DFT results

ZnS/ZnS0.8125Te0.1875, (001) orientation, at the in-plane lattice constant of ZnS0.8125Te0.1875; HSE06 with spin–orbit coupling; electron barrier from the first layer into the second layer: -0.0763 eV; hole barrier from the first layer into the second layer: -0.651 eV; calculated Eg(first layer): 3.19 eV; calculated Eg(second layer): 2.46 eV
Co (0001) [P63/mmc] on a MoTe2 (0001) [P63/mmc] substrate; r2SCAN+rVV10 with HSE06 band edges (remark: this method failed a lab check: a barrier's change between two metals on one substrate); φBn: 0.418 eV; φBp: 0.791 eV
R-3m HgIn(01-12) on Ibam Na3AgO2(110); r2SCAN+rVV10 with HSE06 band edges (remark: this method failed a lab check: a barrier's change between two metals on one substrate); φBn: 1.22 eV; φBp: 1.07 eV
GaAs (110) [F-43m]/TlCl (110) [Pm-3m] stack, coincidence cell 2; r2SCAN+rVV10 with HSE06 band edges; hole barrier from the film into the substrate: 2.06 eV; electron barrier from the substrate into the film: 1.10 eV
Zr6Cu16Al7 [No. 225]; DFT-r2SCAN; volume per atom: 14.4 Å³/atom
PdTe2 contact to single-layer SnS; r2SCAN+rVV10 with HSE06 band edges (remark: this method failed a lab check: a barrier's change between two contacts, against spectra); φBn: 1.29 eV; φBp: 0.843 eV
Ge0.875Sn0.125/Ge0.90625Sn0.09375, (001) orientation, at the in-plane lattice constant of Ge; HSE06 with spin–orbit coupling; electron barrier from the first layer into the second layer: 0.0198 eV; hole barrier from the first layer into the second layer: 0.0559 eV; calculated Eg(second layer): 0.459 eV
Li3P (10-10) [P63/mmc]/GeS (100) [Pnma] stack, coincidence cell 2; r2SCAN+rVV10 with HSE06 band edges; hole barrier from the film into the substrate: -0.0285 eV; electron barrier from the substrate into the film: -0.432 eV